Simulation summary

1. non-crystalline In-Ga oxide of metal composition In:Ga = 2:1, Ga atom (bonded to 5 O; 3.95 Å from the defect) at interstitial H (charge -1; as H on metal; nearest metals Ga at 1.7 Å, In at 1.9 Å, In at 2.9 Å, In at 3.2 Å and Ga at 3.6 Å): r²SCAN (remark: not checked against measurements; a learned potential made the glass; usually not the lowest form at this charge; without the cell's charged background, about 0.2 eV higher per unit of positive charge; with the core hole its sign may differ) Ga 1s XPS binding energy shift (initial-state approximation) referenced to the mean of all Ga sites in the defect-free film -0.07 eV, initial-state Ga 1s core-level binding energy shift relative to the same atom in the defect-free structure -0.11 eV
2. non-crystalline Ga-Zn oxide of metal composition Ga:Zn = 1:5, O atom (bonded to 4 Zn; 3.69 Å from the defect) at interstitial H (charge +1; as a hydroxyl; nearest metals Ga at 2.5 Å, Zn at 2.6 Å, Zn at 2.9 Å, Zn at 2.9 Å and Zn at 3.0 Å): r²SCAN (remark: such values missed their lab check; a learned potential made the glass; the sign means little, as η is near 1) ¹⁷O quadrupole coupling C_Q (eQV_zz/h) 2.10 MHz, asymmetry parameter η of the electric field gradient tensor 0.93
3. arsenic-doped R3m InGaZnO4 with a dopant concentration of 1.4×10²¹ cm⁻³ (11.1% of the gallium sites), crystalline, Ga and Zn in distinct layers, ordered neutral dopants, lattice constants fixed at pristine r2SCAN values, dopant site symmetry m, SOC neglected: TASK on r2SCAN geometries (remark: not checked against measurements; another form is close in energy, and other methods may prefer it; the conduction band edge is ill-defined) change in energy on doping of the lowest level arising from the conduction band edge splitting -1.572 eV, spectral weight of the lowest sublevel of the split CBM 31 %, energy of the second-lowest split conduction-band-edge level in the doped crystal relative to the undoped edge 0.503 eV, spectral weight of the second-lowest level of the split conduction band edge 67 %
4. non-crystalline Ga-Zn oxide of metal composition Ga:Zn = 1:1, O atom (bonded to 2 Ga and 1 Zn; 3.59 Å from the defect) at interstitial H (charge +1; as a hydroxyl; nearest metals Ga at 2.4 Å, Ga at 2.5 Å, Ga at 2.6 Å, Zn at 2.9 Å and Zn at 3.1 Å): HSE06 on r2SCAN geometries (remark: such values missed their lab check; a learned potential made the glass; includes a lasting rearrangement of the glass) ¹⁷O quadrupole coupling C_Q (eQV_zz/h) 5.27 MHz
5. wurtzite aluminium nitride in P63mc, No. 186, aluminum-site silver, charge +1, spin 3/2, about C3v symmetry, nucleus: Al with 4 N at 1.87 to 1.89 Å, 3.17 Å from the atom with the most spin, mean of 6 alike: HSE06 (remark: the isotropic part lacks core polarization) aluminum-27 A-tensor principal value closest to zero -4.76 MHz, intermediate-magnitude principal component of A(²⁷Al) -5.95 MHz, largest-magnitude principal value of the ²⁷Al hyperfine tensor -6.11 MHz
6. SiF4 on fluorinated TiO2(101) (anatase) carrying 5.2 terminal F and 5.2 bridging F per square nanometre, intact molecule, surface coverage 0.86 nm^-2: r2SCAN+rVV10 (remark: not checked against measurements) energy of adsorption, negative when adsorption is favorable -0.30 eV
7. the reaction AlClF* → AlCl* + F* on Al-terminated D023-ZrAl3(110): rev-vdW-DF2 (remark: this method puts whole depositions too far uphill) ΔE of reaction with adsorbates at infinite separation 0.29 eV
8. β-Si3N4 in P63/m, Ti on Si's site next to a vacancy of N, in its lowest form at each charge: HSE06 (remark: not checked against measurements) algebraically smallest eigenvalue of P_ij, the elastic dipole tensor, in the -1 charge state with E_F at the valence-band edge (positive if the crystal expands) -0.4 eV, intermediate principal value of the force dipole tensor (elastic dipole, positive for dilation of the crystal) in the -1 charge state, E_F at the valence band top 6.2 eV, largest elastic dipole eigenvalue at charge -1, Fermi energy at the valence-band maximum (positive if the lattice expands) 9.3 eV
9. bare tetragonal SrTiO3(001), SrO-ended, ordered monolayer of the sulfonic acid C18H38O3S (R-SO3H → RSO3* + H*, R = octadecyl, H* on a surface anion), packing density 2.2 molecules/nm², 2 per supercell: optB88-vdW on rev-vdW-DF2 geometries (remark: not checked against measurements) per-molecule reaction energy ΔE_r (from the uncoated surface and gaseous reactant, ΔE_r < 0 favorable) -5.07 eV
10. zinc-blende boron nitride, magnesium–magnesium complex (Mg_B–Mg_B), lowest-energy configuration for each charge state: r²SCAN (remark: not checked against measurements) charge-state -1 relaxation volume, Fermi level pinned to the valence band edge 20.4 Å^3, charge-state -1 relaxation volume, Fermi level pinned to the conduction band edge 19.8 Å^3, (dE_f/dε_∥)_min over orientations, (001) biaxial strain, tension positive, q = -1, E_F = E_VBM -827 meV/%, max. slope of formation energy vs. (001) biaxial tensile strain across orientational variants of the defect, q = -1, E_F = VBM -693 meV/%, strain sensitivity of the defect formation energy under [110] uniaxial tensile stress, signed minimum over orientations (q = -1, Fermi level at VBM) -450 meV/%, max. dE_f/dε over orientations (uniaxial stress ∥ [110], tensile ε > 0, q = -1, E_F = E_VBM) -247 meV/%
11. diamond cubic elemental silicon in Fd-3m, No. 227, gallium–chromium complex (Ga_Si–Cr_i), spin magnetic moments of 4 and 5 μB in charge states +1 and 0, respectively: DD-r2SCAN + one-dimensional multiphonon theory with HSE06 coupling (remark: the carrier changes its orbital on the way; from an extrapolated curve; other routes probably dominate; such values missed their lab check badly, and real capture can be far faster) direct multiphonon hole capture cross-section at room temperature, charge state 0 2.5e-16 cm²
12. free-standing (100)-cut slab of CaF₂-type CeO2 (Fm-3m) containing 6 cation planes, 1 O replaced by 2 F apiece on each surface per 29 Å² cell: one-shot HSE06 on r2SCAN+rVV10 orbitals and geometries (remark: not checked against measurements; one-shot gaps come out too wide in this compound; the k-mesh can miss a band edge) electron affinity averaged over both surfaces 4.05 eV, calculated band-gap energy (counting any surface states) 4.4 eV